When CoAu3Al6 (P3m1, no. 156) is calculated with r²SCAN, the shortest Co–Al bond length is 2.36 Å and the shortest Au–Al bond length is 2.52 Å.

When Rb3K2PuO6 (C2/m, no. 12) is calculated with r²SCAN, the magnetic polarization J is 0.051 T.

When NaRh2O4 (Pnma) is calculated with r²SCAN, the real part of the dielectric constant at a wavelength of 633 nm is 6.8 and the imaginary relative permittivity (2nk) at 633 nm is 2.5.

We ran r²SCAN on La6NiPt2 (P21/c, no. 14) and found that its Pt 5d electron count per atom (filled states) is 8.9 and its occupied Pt 5d band center relative to the Fermi level is -3.61 eV.

When CaZrBi (P4/nmm, no. 129) is calculated with r²SCAN+rVV10, the imaginary part of the interband dielectric function at 0.5 eV is 0.73, the imaginary part of the interband dielectric function at 0.75 eV is 4.7, the imaginary part of the interband dielectric function at 1 eV is 9.3, the imaginary part of the interband dielectric function at 1.25 eV is 14, the imaginary part of the interband dielectric function at 1.5 eV is 19 and the imaginary part of the interband dielectric function at 2 eV is 8.7.

When RbNaHfF6 (P-31c, no. 163) is calculated with r²SCAN, the modulus of the sodium nuclear quadrupole coupling e²Qq/h is 1.05 MHz, the highest Na NQR frequency is 0.525 MHz, the electric field gradient Vzz at Hf is 4.74 ×10²¹ V/m², the EFG asymmetry (Hf) is 0.00, the modulus of the hafnium nuclear quadrupole coupling e²Qq/h is 387 MHz and the highest Hf NQR frequency is 82.8 MHz.

When SrZnCoF6 (P-31c, no. 163) is calculated with r²SCAN+U shifted to the HSE06 gap, the threshold energy for direct absorption of 1 per micrometer is 6.73 eV, the calculated absorption threshold measured from the band-gap energy is 1.68 eV, the threshold energy for direct absorption of 10 per micrometer is 8.03 eV, the α_dir(589 nm) is 0.00 per μm and the theoretical maximum power conversion efficiency of a 0.5 μm thick solar cell from direct absorption is 0.0 %.

When NaNb2WO8 (P-1) is calculated with r²SCAN+U, the mean atomic volume is 12 Å^3/atom.

When C10H10Br2Cl4N2O2U (C2/m, no. 12) is calculated with r²SCAN+rVV10, the electric field gradient Vzz at N is 1.85 ×10²¹ V/m², the EFG asymmetry (N) is 0.53, the modulus of the nitrogen nuclear quadrupole coupling e²Qq/h is 0.913 MHz, the highest N NQR frequency is 0.805 MHz, the electric field gradient Vzz at U is 75.8 ×10²¹ V/m² and the EFG asymmetry (U) is 0.01.

We ran r²SCAN on FeCo10B3 (Fm-3m, no. 225) and found that its bulk modulus K is 224 GPa.

When RhAg3Zn4 (P4/mmm, no. 123) is calculated with r²SCAN, the Drude plasma energy ħΩ_p is 6.63 eV, the RMS Fermi velocity is 9.89 ×10⁵ m/s, the interconnect figure of merit ρλ is 11.7 ×10⁻¹⁶ Ω m², the lowest plasma frequency ωp is 5.83 eV, the largest principal plasma frequency is 7.00 eV and the product of resistivity and electron mean free path along the most favourable axis is 10.6 ×10⁻¹⁶ Ω m².

When NaLa2PaSe6 (R3, no. 146) is calculated with r²SCAN with spin–orbit coupling, the VB spin splitting is 48 meV, the α (VB spin splitting) is 0.26 eV Å and the magnitude of the conduction-band spin splitting is 44 meV.